Computed values

Within r2SCAN+rVV10, the reaction O-Zr(C5H5)(NMe2)2* + NH2 → O-Zr(C5H5)(NMe2)(NMeCH2)* + NH3 (hydrogen abstraction by a radical; following O-H* + ZrCp(NMe2)3 → O-Zr(C5H5)(NMe2)2* + HNMe2; the grafted Zr is bonded to one O of the surface) on α-cristobalite SiO2(101) at a hydroxyl coverage of 4.9 nm⁻² (one OH per silanol Si) (lateral cell size 1.63 nm²) is found to have a Hirshfeld partial charge of the reacting H at the TS of 0.02 e, a Hirshfeld partial charge of the reacting N at the TS of -0.24 e, a slab HOMO energy vs. vacuum after reaction (any gas-phase product removed) of -3.71 eV, a vacuum-aligned lowest empty level of the slab after reaction and purge of any gaseous product of -2.26 eV and a Δμ_z per cell (z outward, surface after the step minus surface before, any gaseous product removed) of -0.04 e Å.